First-principles data

| Formula | Symmetry | System | Theory | Remark | Vacancy–solute binding energy, positive for attraction [eV] |
|---|---|---|---|---|---|
| osmium | P63/mmc | La diffusion by exchange with a vacancy, Os-site substitutional–vacancy pair, vacancy also on the Os site | r2SCAN | not checked against measurements; may not be converged with the cell's size | 2.82 |
| Ni2Al3 | P-3m1 | Pd diffusion by exchange with a vacancy, Al-site substitutional–vacancy pair, vacancy also on the Al site | optB86b-vdW on r2SCAN geometries | not checked against measurements; the host rearranges differently round the pair and the lone vacancy; in the lowest pair an atom of Ni has filled the Al vacancy and left its own site empty | 0.44 |